Computed values

film of PrCd (110) (Pm-3m) on Bi₂Sn₂O₇ (110) (Fd-3m) by r2SCAN+rVV10 with HSE06 band edges (remark: this method failed a lab check: a barrier's change between two metals on one substrate; 4f levels left out) -> hole barrier 2.99 eV
Al₂O₃–Sr₃Pt interface by r2SCAN with HSE06 band edges (remark: a learned potential made the glass; doubtful) -> hole barrier 5.218 eV
HfO₂–crystalline NbYC₂ interface by r2SCAN with HSE06 band edges (remark: a learned potential made the glass; doubtful) -> hole barrier 4.431 eV
La3Ru on amorphous ZrO2 by r2SCAN with HSE06 band edges (remark: a learned potential made the glass; doubtful) -> hole barrier 4.322 eV
Ga₀.₉Y₀.₁O₁.₂₉N₀.₁₄/GaN by r2SCAN with hybrid band edges (remark: a learned potential made the glass) -> hole barrier 0.757 eV
Zr₀.₆La₀.₄O₁.₁N₀.₄₇/GaN by r2SCAN with hybrid band edges (remark: a learned potential made the glass) -> hole barrier -0.295 eV
Al₂O₃–crystalline Pt₃Mo interface, with 7 interfacial O atoms per nm² by r2SCAN with HSE06 band edges (remark: a learned potential made the glass; doubtful) -> hole barrier 2.229 eV
amorphous Nb0.6La0.4O2.1 on GaN by r2SCAN with hybrid band edges (remark: a learned potential made the glass) -> hole barrier 0.841 eV
HfSiO₄–crystalline Ru₃Pt interface by r2SCAN with HSE06 band edges (remark: a learned potential made the glass; doubtful) -> hole barrier 3.572 eV
ZrO₂–AlTi interface by r2SCAN with HSE06 band edges (remark: a learned potential made the glass; doubtful) -> hole barrier 4.126 eV
ZrO₂–crystalline AuCu interface by r2SCAN with HSE06 band edges (remark: a learned potential made the glass; doubtful) -> hole barrier 3.323 eV
HfSiO₄–Nb₃Pd interface by r2SCAN with HSE06 band edges (remark: a learned potential made the glass; doubtful) -> hole barrier 4.521 eV
Ti₀.₆Si₀.₄O₁.₇₁N₀.₁₉/4H-SiC by r2SCAN with hybrid band edges (remark: a learned potential made the glass) -> hole barrier 1.961 eV
Be₀.₉P₀.₁O₁.₁₅/4H-SiC by r2SCAN with hybrid band edges (remark: a learned potential made the glass) -> hole barrier 2.777 eV
Si₀.₉La₀.₁O₁.₄₂N₀.₃₅/4H-SiC by r2SCAN with hybrid band edges (remark: a learned potential made the glass) -> hole barrier 1.489 eV
crystalline Ti3MoN4 on amorphous HfO2 with 7 O/nm² between them by r2SCAN with HSE06 band edges (remark: a learned potential made the glass; doubtful) -> hole barrier 2.459 eV
Al₂O₃–crystalline Zr₃AlN₄ interface, with 7 interfacial O atoms per nm² by r2SCAN with HSE06 band edges (remark: a learned potential made the glass; doubtful) -> hole barrier 3.806 eV
Al₂O₃–Fe₃Mg interface by r2SCAN with HSE06 band edges (remark: a learned potential made the glass; doubtful) -> hole barrier 4.828 eV
film of Na (110) (Im-3m) on Bi₂Se₃ (0001) (R-3m) by r2SCAN+rVV10 with HSE06 band edges (remark: this method failed a lab check: a barrier's change between two metals on one substrate) -> hole barrier 1.46 eV
Zr₀.₈Zn₀.₂O₁.₈/GaN by r2SCAN with hybrid band edges (remark: a learned potential made the glass) -> hole barrier 0.769 eV
Al₂Hf₂O₇/4H-SiC (0001) by r2SCAN with hybrid band edges (remark: a learned potential made the glass; this method failed its lab check) -> hole barrier 2.18 eV, photoemission threshold 4.54 eV
Al₂O₃–V₃Sc interface by r2SCAN with HSE06 band edges (remark: a learned potential made the glass; doubtful) -> hole barrier 4.843 eV
Al₂O₃–Ru₃W interface by r2SCAN with HSE06 band edges (remark: a learned potential made the glass; doubtful) -> hole barrier 3.899 eV
ZrO₂–Cd₃Ta interface by r2SCAN with HSE06 band edges (remark: a learned potential made the glass; doubtful) -> hole barrier 4.041 eV